Simulation summary

tetragonal AgAuTi4 (P4/mmm) | r2SCAN meta-GGA | mean Bader basin volume (Ti) 13.6 Å³ | mean Bader basin volume (Ag) 22.1 Å³ | mean Bader basin volume (Au) 23.0 Å³
Pt3Cu2Au (Fddd) | r2SCAN meta-GGA | plasma frequency 3.46 eV | rms Fermi velocity 3.89 ×10⁵ m/s | resistivity times mean free path 18.9 ×10⁻¹⁶ Ω m² | lowest plasma frequency 3.24 eV | highest plasma frequency 3.69 eV | resistivity times mean free path along best axis 17.7 ×10⁻¹⁶ Ω m²
tetragonal BaIn2Zn2 (I4/mmm) | r2SCAN meta-GGA | unscreened plasma energy of free electrons 5.56 eV | least unscreened plasma energy over polarisations 4.89 eV | lowest plasmon 10.34 eV | plasmonic quality −ε1/ε2 at 633 nm 0.35 | sunlight absorbed by an opaque piece 38 % | daylight through a 10 nm film 27 %
tetragonal CaCl6Pb2 (P42/mnm) | r2SCAN+rVV10 | mean electron effective mass 2.20 electron masses
monoclinic Ni6RhZr2 (C2/m) | r2SCAN meta-GGA | nearest neighbours (Ni–Ni) 2.32 Å | nearest neighbours (Ni–Rh) 2.41 Å | nearest neighbours (Zr–Ni) 2.72 Å
SrIn4S7 (Pmmn) | r2SCAN+rVV10 | mean Bader charge (Sr) 1.63 e | mean Bader charge (In) 1.37 e | mean Bader charge (S) -1.02 e
2H-NbS2 (P63/mmc) | r2SCAN+rVV10 | net magnetic moment 0.0 μB per atom
cubic GaNiRh2 (Fm-3m) | r2SCAN meta-GGA | formation energy -0.4 eV per atom